DFT results

| compound | symmetry | case | functional | calculated widest band gap in the vicinity of the Fermi level [eV] | calculated E_gap (HOMO-LUMO) [eV] |
|---|---|---|---|---|---|
| Mg₂Al₃GaO₈ | Cm, No. 8 | V(O) (q = 0) (site 6 of 6), 56-atom host supercell | r2SCAN+rVV10 | 2.904 | 2.904 |